We ran PBEsol on Zn$_3$Co$_2$MgSi$_2$ (space group P3m1, no. 156) and found that its electronic density of states near the Fermi level (within about 0.4 eV) is 0.317 states/eV per atom.